DFT results

Compound; Space group; Case; Theory; Remark; E_f [eV/atom]; expt.
ordered Sn0.5Si0.5O2; No. 4; -; MACE-MPA-0 (machine-learned potential); -; -2.2; -
ScZnInO4; R3m; -; PBEsol; -; -2.2; -
alumina; No. 148; -; r²SCAN; doubtful: it includes the strain energy of another functional's geometry; -3.3; Al2O3 (corundum, R-3c): formation enthalpy -1675 kJ/mol
CuPdSn8; C222; -; BLYP; -; 0.1; -
CuAlTe2; I-42d; -; RPBE; doubtful: it includes the strain energy of another functional's geometry; -0.4; -
InGaAl4P6; No. 156; -; PET-OMat-S+D3(BJ) (machine-learned potential); -; -0.5; -
MgBeO2; Cm; -; PBE; -; -2.6; -
VReSe2S2; -; sheet; LDA; -; -0.8; -
YTaW4; No. 216; -; MACE-MPA-0 (machine-learned potential); -; 0.1; -
vacancy-ordered double perovskite rubidium hexabromostannate; -; -; r²SCAN; -; -1.5; -
Na2TaNbO6; R3; -; PBE; doubtful: it includes the strain energy of another functional's geometry; -2.6; -
YAl4N5; No. 71; -; PET-MAD-S 1.6 (machine-learned potential); -; -1.4; -
FeCoO4; P2/m; -; r²SCAN+rVV10; doubtful: it includes the strain energy of another functional's geometry; -1.2; -
SnMgO2; No. 129; -; PBE+D3; doubtful: it includes the strain energy of another functional's geometry; -1.6; -
Cd6SnSb; No. 123; -; rSCAN; -; 0.1; -
TiSSe; P3m1; -; PET-OMAD-S (machine-learned potential); doubtful: it includes the strain energy of another functional's geometry; -1.3; -
Li2RhGa; No. 216; -; PBEsol; -; -0.5; -
CuAg2TeS3Cl; No. 8; -; PET-OMat-S+D3(BJ) (machine-learned potential); -; -0.3; -
ordered PtSe0.5Te1.5; No. 8; -; MACE-MPA-0 (machine-learned potential); -; -0.4; -
TiGeSi; No. 15; -; PBEsol; -; -0.6; -
Sn3Si2Ge11; Pm; -; r²SCAN; -; 0.1; -
Nb3N5; No. 63; -; PW91; doubtful: it includes the strain energy of another functional's geometry; -1.1; -
ordered AlTe0.5Se0.5; No. 187; -; LDA+SOC; -; -0.5; -
Na2BaCdSb2; No. 26; -; PW91; doubtful: it includes the strain energy of another functional's geometry; -0.6; -
TiSiO4; Pmn21; -; SevenNet-l3i5 (machine-learned potential); -; -2.8; -
fluorite-type Al2Cu; No. 225; -; PBEsol; doubtful: it includes the strain energy of another functional's geometry; -0.2; Al2Cu (I4/mcm): formation enthalpy -9.75 kcal/mol, or -0.141 eV/atom (298 K)
CaF2-type cobalt disilicide; -; -; PBE; doubtful: it includes the strain energy of another functional's geometry; -0.4; formation enthalpy -102.9 kJ/mol
GeSb2SeTe3; No. 160; -; r²SCAN; doubtful: it includes the strain energy of another functional's geometry; -0.1; -
FeCo2Ni; No. 123; -; AM05; -; 0.0; -
ordered AlP0.25As0.5Sb0.25; No. 8; -; r²SCAN; doubtful: it includes the strain energy of another functional's geometry; -0.5; -
lithium gallium telluride; No. 160; -; PBE; -; -0.5; -
HfPtBi; No. 107; -; r²SCAN; doubtful: it includes the strain energy of another functional's geometry; -0.5; -